Simulation summary

Formula	Space group	Method	Result
Sn4ZrS9Te	P3m1	r²SCAN+D3(BJ)	mass per unit volume 4.571 g/cm³; nearest-neighbor distance averaged over all atoms 2.598 Å; cell parameter a 3.698 Å; mean radius of the first coordination shell around the tin site 2.581 Å
LaYSc$_{2}$Ge$_{2}$O$_{10}$	C2	r2SCAN meta-GGA	mass per unit volume 4.944 g/cm³; nearest-neighbor distance averaged over all atoms 1.867 Å; cell parameter a 6.807 Å; b 9.178 Å; c-axis length 7.236 Å; interaxial angle β in the conventional cell 112.2 deg
TiMo4Al3	I4/mmm	DFT (PBEsol)	mass per unit volume 7.028 g/cm³; nearest-neighbor distance averaged over all atoms 2.684 Å; cell parameter a 3.796 Å; c-axis length 16.81 Å; average of the 12 shortest interatomic distances from the Mo site 2.783 Å
Sc$_{2}$Pb	P6$_{3}$/mmc	r2SCAN meta-GGA	mass per unit volume 7.036 g/cm³; nearest-neighbor distance averaged over all atoms 3.001 Å; cell parameter a 5.104 Å; c-axis length 6.216 Å; average of the 11 shortest interatomic distances from the Pb site 3.186 Å
Rb3PTe4	I-43m	r2SCAN meta-GGA	mass per unit volume 3.905 g/cm³; nearest-neighbor distance averaged over all atoms 2.899 Å; cell parameter a 8.787 Å; average of the 4 shortest interatomic distances from the Rb site 3.588 Å
ordered GaP$_{0.75}$As$_{0.25}$	P3m1	HSE06 hybrid DFT	mass per unit volume 4.413 g/cm³; nearest-neighbor distance averaged over all atoms 2.381 Å; cell parameter a 3.891 Å; c-axis length 12.82 Å; average of the 4 shortest interatomic distances from the Ga site 2.390 Å
As$_{3}$SbSe$_{2}$Te$_{4}$	R3m	r²SCAN+D3(BJ)	mass per unit volume 6.227 g/cm³; nearest-neighbor distance averaged over all atoms 2.813 Å; cell parameter a 4.021 Å; c-axis length 58.00 Å; average of the 6 shortest interatomic distances from the As site 2.845 Å
MoIr4Al5	P4/mmm	r2SCAN meta-GGA	mass per unit volume 12.10 g/cm³; nearest-neighbor distance averaged over all atoms 2.598 Å; cell parameter a 2.972 Å; c-axis length 15.54 Å; average of the 12 shortest interatomic distances from the Mo site 2.804 Å
LiSe$_{8}$	C2	r2SCAN meta-GGA	mass per unit volume 4.154 g/cm³; nearest-neighbor distance averaged over all atoms 2.313 Å; cell parameter a 12.18 Å; b 7.986 Å; c-axis length 5.510 Å; interaxial angle β in the conventional cell 107.7 deg
Cd7Se5Te2	R3m	r2SCAN meta-GGA	mass per unit volume 5.570 g/cm³; nearest-neighbor distance averaged over all atoms 2.678 Å; cell parameter a 4.424 Å; c-axis length 75.84 Å; average of the 4 shortest interatomic distances from the Cd site 2.711 Å
Cd$_{2}$SnGeAs$_{4}$	I-4	r2SCAN meta-GGA	mass per unit volume 5.545 g/cm³; nearest-neighbor distance averaged over all atoms 2.521 Å; cell parameter a 6.059 Å; c-axis length 11.68 Å; average bond length from Sn to its 4 closest atoms 2.623 Å; average bond length from Ge to its 4 closest atoms 2.448 Å
Cs2TlInO4	P2/m	r2SCAN meta-GGA	mass per unit volume 7.638 g/cm³; nearest-neighbor distance averaged over all atoms 2.451 Å; cell parameter a 6.044 Å; b 3.482 Å; c-axis length 7.001 Å; interaxial angle β in the conventional cell 106.7 deg